First-principles data

Task: estimate the optB88-vdW result for the point defect Cu_i^0 in Cd3SeTe2 (C2) (24-atom cell, chemical potentials of the pure elements) (remark: doubtful: it includes the strain energy of another functional's geometry).
Answer: ΔEf 0.95 eV

Task: estimate the PET-OMat-S+D3(BJ) (machine-learned potential) result for the point defect Te_Mo^0 in WMoS3Te (P3m1) (24-atom cell, chemical potentials of the pure elements).
Answer: ΔEf 4.45 eV

Task: estimate the PBEsol result for the point defect H_i^0 in rhombohedral antimony (32-atom cell, chemical potentials of the pure elements).
Answer: ΔEf 1.02 eV

Task: estimate the PBE result for the point defect V_Hf^0 in HfNbC2 (Pmmn) (32-atom cell, chemical potentials of the pure elements).
Answer: ΔEf 6.64 eV

Q: What does MACE-MPA-0 (machine-learned potential) give for a neutral Sb vacancy (site 1 of 2) in HgGeSb2Te5 (P3m1) (36-atom cell, from the pure elements) (remark: doubtful: it includes the strain energy of another functional's geometry)?
A: The ΔEf is 1.06 eV.

Q: What does PBE give for the point defect Zn_Cd^0 in CdHgZn2S4 (P3m1) (32-atom cell, chemical potentials of the pure elements)?
A: The ΔEf is -0.33 eV.

Q: What does SevenNet-0 (machine-learned potential) give for the point defect V_Ge^0 (site 1 of 2) in GeSi4 (R3m) (supercell size: 30 atoms, chemical potential limit: Si-rich)?
A: The ΔEf is 2.28 eV.

Task: estimate the PBE+D3 result for the point defect V_C^0 (site 1 of 2) in 4H-silicon carbide (supercell size: 32 atoms, chemical potential limit: C-rich) (remark: doubtful: it includes the strain energy of another functional's geometry).
Answer: ΔEf 4.42 eV

Task: estimate the SevenNet-0 (machine-learned potential) result for a neutral Se vacancy (site 3 of 4) in TaW3Se8 (Pmm2) (24-atom cell, from the pure elements) (remark: doubtful: it includes the strain energy of another functional's geometry).
Answer: ΔEf 2.06 eV

Q: What does PBEsol give for the point defect V_Y^0 in Y3TlZnP4 (P-43m) (36-atom cell, chemical potentials of the pure elements) (remark: doubtful: it includes the strain energy of another functional's geometry)?
A: The ΔEf is 6.54 eV.

Q: What does PBE give for a neutral Te interstitial in Hg2SeTe (R3m) (28-atom cell, from the pure elements) (remark: doubtful: it includes the strain energy of another functional's geometry)?
A: The ΔEf is 1.77 eV.

Q: What does r2SCAN give for a neutral Se interstitial in HfSSe (P3m1) (under +1.5% of biaxial strain in the (0001) plane, 27-atom cell, from the pure elements) (remark: doubtful: it includes the strain energy of another functional's geometry)?
A: The ΔEf is 2.68 eV.

Task: estimate the PBE result for the point defect V_Cl^0 (site 2 of 3) in Ca6PBiCl6 (P4/mmm) (28-atom cell, chemical potentials of the pure elements).
Answer: ΔEf 4.36 eV

Q: What does SevenNet-0 (machine-learned potential) give for the point defect O_i^0 in Ta4C3 (R3m) (supercell size: 28 atoms, chemical potential limit: C-rich)?
A: The ΔEf is -2.36 eV.

Task: estimate the PBEsol result for the point defect Li_S^0 in Li2Sb2Se3S (P1) (32-atom cell, chemical potentials of the pure elements).
Answer: ΔEf 1.13 eV

Task: estimate the PBEsol result for the point defect Al_Ga^0 in GaAlP2 (R3m) (28-atom cell, chemical potentials of the pure elements) (remark: doubtful: it includes the strain energy of another functional's geometry).
Answer: ΔEf -0.35 eV

Task: estimate the LDA result for the point defect V_Se^0 in a sheet of Ge2SSe (32-atom cell, chemical potentials of the pure elements) (remark: doubtful: it includes the strain energy of another functional's geometry).
Answer: ΔEf 2.07 eV

Q: What does LAK give for a neutral As vacancy in Ca4In4SbAs3 (R3m) (24-atom cell, from the pure elements) (remark: doubtful: it includes the strain energy of another functional's geometry)?
A: The ΔEf is 2.40 eV.

Task: estimate the PBE+D3(BJ) result for a neutral O vacancy (next to 2 Mg and 2 Zn) in MgZn3O4 (Amm2) (32-atom cell, from the pure elements) (remark: doubtful: it includes the strain energy of another functional's geometry).
Answer: ΔEf 4.77 eV

Q: What does PET-OMat-S (machine-learned potential) give for a neutral Al-on-In antisite (site 2 of 2) in In2Ga2AlN5 (R3m) (40-atom cell, from the pure elements)?
A: The ΔEf is -2.63 eV.

Q: What does PET-OMat-S (machine-learned potential) give for the point defect V_Bi^0 (site 3 of 3) in Bi3SbTe6 (P1) (30-atom cell, chemical potentials of the pure elements) (remark: doubtful: it includes the strain energy of another functional's geometry)?
A: The ΔEf is 1.78 eV.

Q: What does r2SCAN give for the point defect V_Ta^0 in half-Heusler TaCoSb (24-atom cell, chemical potentials of the pure elements) (remark: doubtful: it includes the strain energy of another functional's geometry)?
A: The ΔEf is -2.97 eV.

Q: What does PBEsol give for the point defect V_Al^0 (site 1 of 2) in zinc aluminum selenide (ZnAl2Se4) (I-4) (35-atom cell, chemical potentials of the pure elements) (remark: doubtful: it includes the strain energy of another functional's geometry)?
A: The ΔEf is 5.08 eV.

Task: estimate the SevenNet-l3i5 (machine-learned potential) result for the point defect V_Zn^0 (next to 3 S and 1 Se) in Zn3SSeTe (P3m1) (24-atom cell, chemical potentials of the pure elements).
Answer: ΔEf 2.35 eV